Ca2Cr2O5 (Pbam) / PET-OMat-S (machine-learned potential) (remark: not the ground state) / volume: 12 Å^3/atom
SiSn (P63mc) / DFT (PBEsol) / energy difference ΔE with respect to the I$\bar{4}$m2 phase: -121.5 meV/atom